Calculated properties

compound & symmetry & functional & result \\
\hline
MgSn₂O₅ & Cmcm, no. 63 & r²SCAN & one-dimensional rms displacement of Mg atoms at 298 K 0.077 Å; one-dimensional rms displacement of Sn atoms at 298 K 0.059 Å; one-dimensional rms displacement of O atoms at 298 K 0.084 Å \\
chromium triiodide (CrI₃) & C2/m, no. 12 & r²SCAN+U+rVV10 & one-dimensional rms displacement of Cr atoms at 298 K 0.113 Å; one-dimensional rms displacement of I atoms at 298 K 0.131 Å \\
Sn₂OF₅ & C2/m, no. 12 & r²SCAN & one-dimensional rms displacement of Sn atoms at 298 K 0.090 Å; one-dimensional rms displacement of O atoms at 298 K 0.096 Å; one-dimensional rms displacement of F atoms at 298 K 0.136 Å \\
olivine-type NaSmGeO₄ & - & r²SCAN & one-dimensional rms displacement of Na atoms at 298 K 0.112 Å; one-dimensional rms displacement of Sm atoms at 298 K 0.073 Å; one-dimensional rms displacement of Ge atoms at 298 K 0.074 Å; one-dimensional rms displacement of O atoms at 298 K 0.094 Å \\
Ba2Sr2Y2Cu6O13 & Fmm2 & r²SCAN & one-dimensional rms displacement of Ba atoms at 298 K 0.085 Å; one-dimensional rms displacement of Sr atoms at 298 K 0.097 Å; one-dimensional rms displacement of Y atoms at 298 K 0.071 Å; one-dimensional rms displacement of Cu atoms at 298 K 0.079 Å; one-dimensional rms displacement of O atoms at 298 K 0.099 Å \\
Zr₅ZnSb₃ & P6₃/mcm, no. 193 & r²SCAN & one-dimensional rms displacement of Zr atoms at 298 K 0.069 Å; one-dimensional rms displacement of Zn atoms at 298 K 0.078 Å; one-dimensional rms displacement of Sb atoms at 298 K 0.070 Å \\
K₃BiTe₃ & P2₁3, no. 198 & r²SCAN+rVV10 & one-dimensional rms displacement of K atoms at 298 K 0.170 Å; one-dimensional rms displacement of Bi atoms at 298 K 0.159 Å; one-dimensional rms displacement of Te atoms at 298 K 0.159 Å \\
Hf₂Ni₂InBi & I4̄2d, no. 122 & r²SCAN & one-dimensional rms displacement of Hf atoms at 298 K 0.066 Å; one-dimensional rms displacement of Ni atoms at 298 K 0.069 Å; one-dimensional rms displacement of In atoms at 298 K 0.069 Å; one-dimensional rms displacement of Bi atoms at 298 K 0.065 Å \\
stannite Cu₂ZnSiTe₄ & - & r²SCAN+rVV10 & one-dimensional rms displacement of Cu atoms at 298 K 0.124 Å; one-dimensional rms displacement of Zn atoms at 298 K 0.120 Å; one-dimensional rms displacement of Si atoms at 298 K 0.097 Å; one-dimensional rms displacement of Te atoms at 298 K 0.100 Å \\
La₃BiS₆ & R3̄, no. 148 & r²SCAN+rVV10 & one-dimensional rms displacement of La atoms at 298 K 0.105 Å; one-dimensional rms displacement of Bi atoms at 298 K 0.107 Å; one-dimensional rms displacement of S atoms at 298 K 0.116 Å \\
In4Te3 & Pnnm & r²SCAN+rVV10 & one-dimensional rms displacement of In atoms at 298 K 0.147 Å; one-dimensional rms displacement of Te atoms at 298 K 0.125 Å \\
Zn3B7O13F & R3c & r²SCAN & one-dimensional rms displacement of Zn atoms at 298 K 0.076 Å; one-dimensional rms displacement of B atoms at 298 K 0.062 Å; one-dimensional rms displacement of O atoms at 298 K 0.065 Å; one-dimensional rms displacement of F atoms at 298 K 0.097 Å \\